amorphous indium gallium oxide with an atomic In:Ga ratio of 1:1, Ga atom (bonded to 4 O at 1.83 to 1.90 Å) (the lower in coupling of 2 such), pristine, quenched model 3 by HSE06 on r²SCAN geometries (remark: such values missed their lab check; a learned potential made the glass; the sign means little, as η is near 1) => gallium-71 quadrupolar coupling C_Q -15.1 MHz
amorphous Si3N4 with 4.3 NH2 and 4.3 NH per nm², tetrakis(dimethylamido)hafnium adsorbed on a full inhibitor layer of CF3COOH (bound by CF3COOH + NH2* → C2O2F3* + NH3; 3.4 per nm²), less one molecule per cell,, 1.16 nm² cell, gas at 10 Pa by transition-state theory on ωB97M-V//r²SCAN+rVV10 (remark: not checked against measurements; one patch of a glass that a learned potential made; the slab has a lower form; with estimated vibrations) => log10 θ_eq of the intact molecule at 250 °C, neglecting reactions -7.9
amorphous InGaZnO4, O atom (bonded to 1 In and 3 Zn; 2.68 Å from the defect) at an O vacancy (charge 0; the missing O was bonded to 1 In and 3 Zn; nearest metals Zn at 1.6 Å, In at 1.7 Å, Zn at 1.8 Å, Zn at 2.8 Å and Zn at 3.3 Å) by HSE06 on r²SCAN geometries (remark: such values missed their lab check; a learned potential made the glass; includes a lasting rearrangement of the glass) => electric quadrupole coupling constant C_Q of the O-17 nucleus 3.77 MHz
gaseous (3-aminopropyl)triethoxysilane (APTES), O atom (bonded to C and Si; one of 3 alike), single molecule in vacuum by PBEsol ΔSCF on r²SCAN+rVV10 geometries => O 1s CEBE (vs. vacuum, calibrated to one measured line) 537.40 eV, O 1s binding energy shift relative to O bonded to 2 H in gas-phase H₂O -2.50 eV
amorphous SiO₂ surface carrying 4.1 × 10¹⁴ OH/cm², band of the rock of CH3 bonded to N (the 3rd highest in wavenumber of 3 such; 4 modes per cell) at the reacting site before the step O-H* + O-Hf(C5H5)(NMe2)2* → (O)2Hf(C5H5)(NMe2)* + HNMe2 (earlier: HfCp(NMe2)3 binds at O-H and loses NMe2 as HNMe2), in-plane cell area of 1.5 nm² by GGA-PBEsol (remark: such values missed their lab check in r2SCAN+rVV10; one small patch, and a learned potential made the glass) => intensity-weighted mean harmonic frequency 1031 cm-1
non-crystalline Al₂O₃ with 7.2 surface OH groups per square nanometer, reaction O-H* + MoO2Cl2 → O-MoO2Cl* + HCl at a full inhibitor layer of butyltrihydroxysilane (bound by Si(nBu)(OH)3 + OH* → SiC4H11O3* + H2O; 3.6 per nm²), less one molecule per cell,, A = 1.11 nm² per cell by ωB97M-V//r²SCAN+rVV10 (remark: not checked against measurements; an unconfirmed saddle; one patch of a glass that a learned potential made; the slab has a lower form) => transition-state energy referenced to the reactants at infinite separation -0.92 eV, activation barrier relative to the adsorbed state 0.02 eV
substitutional N at the O site in a-InGaZnO with In:Ga:Zn = 1:2:1, O site, d(O–Ga) = 1.84, 1.93 Å, d(O–In) = 2.10 Å and d(O–Zn) = 2.30 Å in the defect-free cell by HSE (remark: a learned potential made the glass; not checked against measurements, and a related check on crystals missed; one site in one model) => charge-state transition level (1+/1-) referenced to the VBM 1.61 eV
elementary step CHCHCC* → C₂H₂* + C2* on IrAl(110) with mixed Al/Ir termination by RPBE//rev-vdW-DF2 => activation barrier relative to the adsorbed reactant 1.42 eV